{"compound": "hydrogenated amorphous carbon (a-C:H) with 36% H (modelled as C96H54)", "system": "one HCl molecule, at one cell's bottleneck, in a ring of 17 C atoms, centred 1.51 Å from the nearest atom of the undisturbed glass, closest contact H to C 1.92 Å", "method": "PBE0-D3(BJ) on r2SCAN+rVV10 geometries", "remark": "not checked against measurements; the glass is a bond-switching model; for the intact gas, which may also react with the glass", "activation energy of permeability (peak of the lowest-barrier path across the glass, gas-phase reference) [eV]": 2.40, "bottleneck energy of the easiest diffusion path through the glass, relative to the most stable site [eV]": 2.69}
{"compound": "gas-phase dissociation LaCp3⁻ → LaCp2 + Cp⁻", "method": "ωB97M-V//ωB97X-D3(BJ)", "remark": "not checked against measurements", "ΔE_diss(0 K) [eV]": 2.97}